First-principles data

1. Cs2NaCrI6 (space group P-3m1): r2SCAN+U+rVV10 shifted to the HSE06 gap calculated absorption onset relative to the band gap 0.33 eV, direct-transition absorption onset at α = 10 × 10⁴ cm⁻¹ 2.40 eV, coefficient of direct absorption for 589 nm light 0.017 per μm, maximum theoretical PV efficiency for a 0.5-micrometer-thick absorber (direct absorption only) 14.6 %
2. LiBiCu₂O₄ (space group P4/nmm): DFT (r2SCAN) calculated smallest direct gap 0.90 eV, calculated E_gap with SO coupling 0.78 eV
3. Pb₂RuCl₈ (space group C2/m): r2SCAN+rVV10 shifted to the HSE06 gap calculated absorption onset relative to the band gap 0.09 eV, direct-transition absorption onset at α = 10 × 10⁴ cm⁻¹ 2.82 eV, coefficient of direct absorption for 589 nm light 1.8 per μm, maximum theoretical PV efficiency for a 0.5-micrometer-thick absorber (direct absorption only) 18.4 %
4. Zr₂CuAl₅ (space group Pbam): DFT (r2SCAN) principal EFG component Vzz at the Zr site 0.82 ×10²¹ V/m², asymmetry parameter η of the Zr EFG tensor 0.23, Zr quadrupolar coupling constant CQ (absolute value) 3.49 MHz, Zr NQR frequency ν_NQR (highest line) 1.04 MHz, principal EFG component Vzz at the Cu site 3.31 ×10²¹ V/m², asymmetry parameter η of the Cu EFG tensor 0.00
5. LaAuTeS (space group Pbcm): r2SCAN+rVV10 shifted to the HSE06 gap index of refraction for a-polarized light (589 nm) 3.86, n (E ∥ b, λ = 589 nm) 4.03, c-axis refractive index at 589 nm 4.48
6. V₃Co₃Ga₂ (space group Pn3̄m): DFT (r2SCAN) shortest V–Co bond length 2.50 Å, shortest V–Ga bond length 2.50 Å, nearest-neighbour V–V distance 2.50 Å
7. MoPd₆In (space group P4/mmm): DFT (r2SCAN) shortest Mo–Pd bond length 2.73 Å, nearest-neighbour Pd–Pd distance 2.73 Å, shortest Pd–In bond length 2.79 Å
8. HfZrGe (space group I4/mmm): DFT (r2SCAN) plasma energy ħω_p 4.00 eV, rms electron group velocity at EF 4.45 ×10⁵ m/s, ρ0λ product 14.3 ×10⁻¹⁶ Ω m², lowest free-carrier plasma energy 3.26 eV, plasma frequency along the direction where it is highest 4.33 eV, resistivity–mean free path product along the best axis 12.8 ×10⁻¹⁶ Ω m²
9. Ba2HOAt (space group C2/m): r2SCAN+rVV10 conduction-band effective mass at 8° from the c axis 0.64 mₑ, effective mass of electrons at an angle of 8° to the normal of the (100) plane 2.4 mₑ, electron effective mass along the b axis 2.6 mₑ
10. FeNiPt₆ (space group P4/mmm): DFT (r2SCAN) optical dielectric constant (real part, 633 nm) -13, imaginary dielectric function ε2(633 nm) 31
11. Mg₃Pd₂ (space group R3̄): DFT (r2SCAN) reflectivity at 450 nm 61 %, reflectivity at 550 nm 72 %, reflectivity at 633 nm 75 %, reflectivity at 650 nm 76 %
12. Bi(HSeO₃)(SeO₃) (space group Cmc2₁): r2SCAN+rVV10 density-of-states mass md* for holes 3.5 mₑ, hole effective density of states (Nv) at 300 K 1.7e+20 cm⁻³, ΔE(VB1–VB2) 0.00 eV
13. C₄H₃BF₂LiNO₄ (space group Pnma): r2SCAN+rVV10 energy above the convex hull 183 meV/atom, cohesion energy 5.26 eV/atom, ρ 1.76 g/cm^3
14. Ag₄AsSe₅ (space group I4): DFT (r2SCAN) principal EFG component Vzz at the Ag site 1.58 ×10²¹ V/m², asymmetry parameter η of the Ag EFG tensor 0.29, principal EFG component Vzz at the As site -2.77 ×10²¹ V/m², asymmetry parameter η of the As EFG tensor 0.00, As quadrupolar coupling constant CQ (absolute value) 20.8 MHz, As NQR frequency ν_NQR (highest line) 10.4 MHz
15. La₂YPd₉ (space group P4/mmm): DFT (r2SCAN) avg. Bader charge (La) 1.47 e, avg. Bader charge (Y) 1.74 e, avg. Bader charge (Pd) -0.52 e
16. Sr₄Ga₂Si₅ (space group P2/m): DFT (r2SCAN) optical dielectric constant (real part, 633 nm) 4.5, imaginary dielectric function ε2(633 nm) 15
17. NaCdCrCl₆ (space group P3̄1c): r2SCAN+U+rVV10 avg. Bader charge (Na) 0.89 e, avg. Bader charge (Cd) 1.23 e, avg. Bader charge (Cr) 1.68 e, avg. Bader charge (Cl) -0.63 e
18. ZrNi5 (space group P6/mmm): DFT (r2SCAN) reflectivity at 450 nm 57 %, reflectivity at 550 nm 63 %, reflectivity at 633 nm 67 %, reflectivity at 650 nm 67 %
19. TaPtCu (space group P-6m2): DFT (r2SCAN) ε2^inter(3 eV) 28, ε2^inter(5 eV) 9.7
20. NH₄SbCl₆ (space group C2/c): hybrid DFT (HSE06) calculated smallest direct gap 3.41 eV, calculated E_gap with SO coupling 3.41 eV, calculated min. direct gap (incl. SOC) 3.41 eV
21. Ho₂ZnS₄ (space group Pnma): DFT (r2SCAN) elastic tensor component C11 104 GPa, elastic tensor component C12 52.3 GPa, elastic tensor component C13 52.9 GPa, elastic tensor component C22 113 GPa, elastic tensor component C23 52.8 GPa, elastic tensor component C33 126 GPa
22. Na₄Y₃TiS₈ (space group R3̄m): DFT (r2SCAN) mh* (ab plane) 4.2 mₑ
23. Cs4KCuSb2 (space group R-3m): r2SCAN+rVV10 shifted to the HSE06 gap ordinary refractive index at 589 nm 3.24, c-axis refractive index at 589 nm 5.08
24. K₂Cu₅(OH)₄Cl₈·2H₂O (space group Pc): r2SCAN+U onset of opposite-spin states below the top of the valence band 0.08 eV, opposite-spin conduction band edge above the CBM 0.22 eV